formula & space group & case & theory & remark & result \\
\hline
aqueous cleavage of the Si-O bond of SiH2(OH)-OSiH3 (a cluster model of hydrogen silsesquioxane) by acid hydrolysis with H3O⁺ & - & 3 additional explicit H₂O, etchant at 1 mol L⁻¹, associative reaction path & ωB97M-V/C-PCM//B3LYP-D4 & this method missed its lab check; in ωB97M-V/SMD it lies below a neighboring minimum, so is no barrier from that side; probably too high, as the hydronium must stay beside the bond & Gibbs energy of the first transition state relative to the separated reactants (Si-O forms and H transfer, 25 °C) 77.6 kJ/mol; Gibbs energy of the second transition state relative to the separated reactants (Si-O breaks and H transfer, 25 °C) 75.6 kJ/mol \\
gaseous SiFCl & - & name: chlorofluorosilylene & binary-encounter-Bethe (BEB) theory on Hartree-Fock orbitals with an ωB97M-V threshold & not checked against measurements & electron energy at the peak of the ionization cross section 74 eV \\
NH$_2$NH* dissociation to NHNH* + H* on F/Ir(111) with 13.6 F atoms/nm² & - & supercell area of 1.03 nm² & harmonic transition-state theory on optB88-vdW//rev-vdW-DF2 & the same calculation in rev-vdW-DF2 missed its lab check on clean surfaces' barriers; the barrier may be too high, as the path starts above the reactants' lowest state & log10 of the forward rate constant in s⁻¹ (200 °C) 1.2; log10 of the forward rate constant in s⁻¹ (300 °C) 3.4; log10 of the forward rate constant in s⁻¹ (400 °C) 4.9; log10 of the backward rate constant in s⁻¹ (300 °C, per site at unit coverages) 5.8 \\
the reaction SiH3Cl* → SiH2Cl* + H* on Si-terminated tetragonal MoSi2(112) precovered with 16.9 Si per nm² & - & 1.24 nm² cell & harmonic transition-state theory on RPBE//rev-vdW-DF2 & the surface itself rearranges; the layer rearranges into a lower form than its reference; the layer has a lower arrangement that the search missed; counts from the reactant's rearranged layer & log10 of the backward rate constant in s⁻¹ (300 °C, per site at unit coverages) -2.6 \\
a bilayer of WSSe (S-W-Se from the bottom) on MoSe2 in AbA BcB stacking & - & sites lettered from the bottom, anions in capitals, strained to a common lattice & rev-vdW-DF2 in Quantum ESPRESSO on VASP's geometries & not checked against measurements; a Janus layer's step is sensitive to this code's pseudopotentials & electrostatic potential step (vacuum above minus below) 525.1 mV \\
gaseous RhFCl2 & - & name: dichlorofluororhodium & binary-encounter-Bethe (BEB) theory on Hartree-Fock orbitals with an ωB97M-V threshold & not checked against measurements; Hartree-Fock's electronic state may differ from DFT's & peak total electron-impact ionization cross section 10.8 Å²; electron energy at the peak of the ionization cross section 84 eV \\
reaction [Pt(H$_2$O)$_4$]²⁺ + C$_6$H$_5$N$_3$ ⇌ [Pt(C$_6$H$_5$N$_3$)(H$_2$O)$_3$]²⁺ + H$_2$O in aqueous solution & - & ligand, in any protonation state: benzotriazole & ωB97M-V/SMD//B3LYP-D4 with no outer waters & this method missed its lab check; the method's mean absolute error on like measurements is 8.1 log units & log10 of the binding constant at 25 °C 10.8; standard Gibbs energy of reaction at 25 °C -61.7 kJ/mol \\
bare Ru(0001) & - & tetrakis(dimethylamido)titanium adsorbed on a full inhibitor layer of butanethiol (bound by BuSH → C4H9S* + ½ H2; 5.7 per nm²), 1.57 nm² cell, gas at 10 Pa & transition-state theory on r²SCAN+rVV10 & not checked against measurements; with estimated vibrations & log10 of the equilibrium fractional coverage by the intact molecule, ignoring reactions (250 °C) -9.8 \\
magnesium- and hafnium-codoped wurtzite AlN, with 25% and 25% of cation sites occupied, respectively & - & 0 GPa, Al$_{24}$Mg$_{12}$Hf$_{12}$N$_{48}$ quasirandom supercell, single configuration & r2SCAN & the same calculation in r2SCAN+rVV10 missed its lab check & electromechanical coupling kt² 32.5 % \\
Gd in place of Hf at the 180° domain wall on (010) in polar orthorhombic (Pca21) HfO2 & - & with the tetragonal pattern reversed and the polar layers in register, which is locally Pbca, charge -1, defect at (0, 0, 0) of the non-polar parent's cell, one defect per 53 Å² of wall, wall moving with oxygen staying in its cation tetrahedron & r²SCAN on r²SCAN+rVV10 geometries & not checked against measurements & barrier for the same area of wall without the defect 2.063 eV \\
the gas-phase reaction SeH(OMe) → Se + MeOH & - & - & transition-state theory on ωB97M(2)//PBE0-D3(BJ) & not checked against measurements; the products need a change of spin & log10 of the high-pressure rate constant in s⁻¹ (200 °C) -5.7; log10 of the high-pressure rate constant in s⁻¹ (300 °C) -2.4; log10 of the high-pressure rate constant in s⁻¹ (400 °C) -0.1 \\
gas-phase reaction Ir(Me-amd)3 → Ir(Me-amd)2 + Me-amd & - & Me-amd: N,N'-dimethylacetamidinato & a collision-limit estimate on ωB97M-V//PBE0-D3(BJ) & not checked against measurements & log10 of an upper bound on the high-pressure rate constant in s⁻¹ (200 °C) -9.6; log10 of an upper bound on the high-pressure rate constant in s⁻¹ (300 °C) -4.3; log10 of an upper bound on the high-pressure rate constant in s⁻¹ (400 °C) -0.7 \\
zircon-type HfSiO$_4$ & - & silicon vacancy (VSi), charge -3, spin 1/2, about Cs symmetry, nucleus: O with 1 Si at 1.62 Å and 2 Hf at 2.26 Å, 2.22 Å from the atom with the most spin & DD-PBE0 on HSE06 geometries & this charge is never the stable one & isotropic ¹⁷O hyperfine coupling a -80.6 MHz; axial ¹⁷O hyperfine coupling b (A∥ = a + 2b) -13.0 MHz; quadrupole coupling eQVzz/h of ¹⁷O -3.86 MHz; net spin on the atom (in its Voronoi cell) 0.078 electrons \\
Si & - & substitutional iron (FeSi), charge -1, spin 5/2, about Td symmetry, nucleus: Si with 3 Si at 2.34 Å and 1 Fe at 2.39 Å, 2.39 Å from the atom with the most spin, mean of 4 alike & HSE06 & the isotropic part lacks core polarization & principal ²⁹Si hyperfine value (smallest in size) -5.64 MHz; principal ²⁹Si hyperfine value (middle in size) -5.64 MHz; principal ²⁹Si hyperfine value (largest in size) -13.6 MHz \\
atomic H adsorbed on Mo(321) & - & - & RPBE//rev-vdW-DF2 & the same calculation in rev-vdW-DF2 missed its lab check & formation energy (against H2(g)) -0.69 eV \\
removal of OAc from gaseous Co(OAc)$_2$ to leave Co(OAc) & - & - & B2GP-PLYP-D3(BJ)//ωB97X-D3(BJ) & not checked against measurements; spin-contaminated; an electronic state is unsure & bond dissociation energy at 0 K 5.18 eV \\
one potassium atom on an unsupported 1H-WSe$_2$ monolayer with two neighbouring selenium vacancies on the upper side & - & adsorption from the upper side, 79 sheet atoms per supercell & HSE06+rVV10 on r²SCAN+rVV10 geometries & - & highest filled level relative to the vacuum (on the atom's side) -4.31 eV; lowest empty level relative to the vacuum (on the atom's side) -3.46 eV \\
amorphous H$_{12}$Si$_{108}$ (a-Si:H, 10 at.% H) & - & one HF molecule, at one cell's bottleneck, in a ring of 7 Si atoms, centred 1.93 Å from the nearest atom of the undisturbed glass, closest contact H to Si 1.87 Å, at the transition state & r²SCAN+rVV10 & a learned potential made the glass; for the intact gas, which may also react with the glass & Bader charge of the molecule -0.30 e; bond length in the molecule 1.030 Å; largest displacement of an atom of the glass 0.34 Å; strain energy of the glass 0.71 eV \\
deprotonation of [TiOCl$_2$(H$_2$O)$_3$] to [TiOCl$_2$(OH)(H$_2$O)$_2$]⁻ and H⁺ in aqueous solution & - & - & LC-ωPBE-D3(BJ)/SMD//B3LYP-D4 with no outer waters and a literature proton hydration energy & the same calculation in ωB97M-V/SMD missed its lab check; the method's mean absolute error on like measurements is 4.1 log units; a structure keeps a stray imaginary mode & pKa at 25 °C 3.8 \\
ZnInGaO4 & R3m & Al on Zn's site, ordered model, charge +1 & r2SCAN & - & displacement of Al from the lattice site 0.02 Å \\
otherwise clean Si(001)-2×1, with its top layer of Ge & - & reaction AsH* → As* + H* (decomposition of an adsorbed fragment; the group's H moves to a surface Ge atom that is two bonds from its site) bridging the two atoms of one dimer (Ge and Ge), 2.36 nm² cell & rev-vdW-DF2//r²SCAN+rVV10 & r2SCAN+rVV10 missed its lab check on barriers & activation barrier 1.08 eV; reverse barrier 0.93 eV \\
amorphous HfO$_2$ surface with an OH density of 6.7 nm⁻² & - & reaction O-H* + Ru(EtCp)2 → O-Ru(EtCp)* + EtCpH (Ru(EtCp)2 = bis(ethylcyclopentadienyl)ruthenium) at a full inhibitor layer of 3-hexyne (bound by hexyne + H* → C6H11*; 2.5 per nm²), supercell area 1.19 nm², p$_{gas}$ = 10 Pa & transition-state theory on rev-vdW-DF2//r²SCAN+rVV10 & not checked against measurements; from a constrained structure, not a true saddle; one patch of a glass that a learned potential made; with estimated vibrations & log10 of the net rate per site in s⁻¹, ignoring competing reactions (150 °C) -27.0; log10 of the net rate per site in s⁻¹, ignoring competing reactions (250 °C) -22.2; log10 of the net rate per site in s⁻¹, ignoring competing reactions (350 °C) -18.9 \\
[Ru(C$_6$H$_5$O)(H$_2$O)$_5$]²⁺(aq) & - & octahedral, doublet, ligand bound by 1 phenolic O; ligand, in any protonation state: phenolate & ωB97M-V/SMD//B3LYP-D4 with no outer waters & - & Wiberg bond order from Ru to the ligand's phenolic O 0.72; lowest Wiberg bond order from Ru to water 0.30; highest Wiberg bond order from Ru to water 0.37 \\
amorphous SiO$_2$ surface with an OH density of 4.1 nm⁻² & - & etch step (*O)2SiF(OH) + HF(g) → (*O)2SiF2 + H2O(g) (HF replacing OH), reactant-state bonds at one Si centre: r(Si–F) = 1.59 Å, r(Si–O) = 1.59/1.61/1.63 Å, cell area = 1.45 nm² & r²SCAN+rVV10 & one patch of a glass that a learned potential made; one site of one small amorphous model; the reference surface relaxed to a lower form; the surface is metastable, as it has a lower form & length of the new Si-F bond in the product 1.58 Å \\
Mg$_3$Au & P$\bar{3}$c1 & r2SCAN-relaxed structure & LAK + Boltzmann transport with a constant relaxation time & the same calculation in r2SCAN missed its lab check on Hall coefficients for a constant mean free path; a component's sign depends on the scattering that is assumed & ordinary weak-field Hall coefficient at 295 K (negative if electron-like) (field along a) 1.59 ×10⁻¹⁰ m³/C; ordinary weak-field Hall coefficient at 295 K (negative if electron-like) (field along c) 0.092 ×10⁻¹⁰ m³/C; ordinary weak-field Hall coefficient at 295 K (negative if electron-like) (averaged over directions) 1.09 ×10⁻¹⁰ m³/C \\
gas-phase reaction SnH3(OtBu) → SnH3(OH) + Me2C=CH2 & - & - & CCSD(T)//PBE0-D3(BJ) & not checked against measurements & reaction enthalpy at 298 K 59.2 kJ/mol \\
cleavage of free HfCl$_3$(NiPr$_2$)⁺ into HfCl$_2$(NiPr$_2$) and Cl with the charge retained on the Cl fragment & - & - & ωB97M-V//ωB97X-D3(BJ) & not checked against measurements & dissociation energy at 0 K 10.17 eV \\
NiAl & Pm$\bar{3}$m & argon-for-nickel substitution (ArNi) & r2SCAN & not checked against measurements & formation energy relative to that of Ar's most stable site (extreme Ni-rich limit, where a native defect costs no energy) 1.25 eV; formation energy relative to that of Ar's most stable site (extreme Al-rich limit, where a native defect costs no energy) 0.00 eV; formation energy relative to that of Ar's most stable site (chemical potentials midway between their two extremes) 0.23 eV \\
polar orthorhombic (Pca21) ZrO2 with Y on 6.25% of the cation sites and Ta on 6.25% of the cation sites & - & clamped to the polar phase's (001) plane at 0% biaxial strain, in its own lowest orientation, one quasi-random Zr28Y2Ta2O64 cell & PBEsol & not checked against measurements & energy relative to the polar Pca21 film 0.0 meV per formula unit \\
isolated slab with 5 metal-atom layers built from bulk ferroelectric Pca21 Hf$_{0.5}$Zr$_{0.5}$O$_2$ in the (111) orientation & - & polar axis c, Hf and Zr in alternate planes, at -3% biaxial strain, with 1 × (OH⁻ added on the positive face and H⁺ added on the negative face) per 43 Å² cell & one-shot HSE06 on r²SCAN+rVV10 orbitals and geometries & this method missed its lab check; sensitive to the arrangement of H; the k-mesh can miss a band edge & ionisation energy (from the bulk band edge, polarization's positive face) 7.51 eV; ionisation energy (from the bulk band edge, polarization's negative face) 7.44 eV \\
the gas-phase reaction BCl3 + HF → BFCl2 + HCl & - & - & ωB97M(2)//PBE0-D3(BJ) & not checked against measurements; the barrier from the reactants' complex may be much higher & activation enthalpy at 298 K (one step, from separated reactants) 65.4 kJ/mol \\
CuAl$_2$ & I4/mcm & iodine trapped by the copper vacancy, 3 Cu and 10 Al neighbouring I, after migration of one Al from its own sublattice to that of Cu, energy to create the vacancy included, I supplied by I2 gas, Cu removed to a pure Cu reservoir & r2SCAN & not checked against measurements & solution energy (without zero-point energy) 3.60 eV; solution energy (with zero-point energy) 3.61 eV \\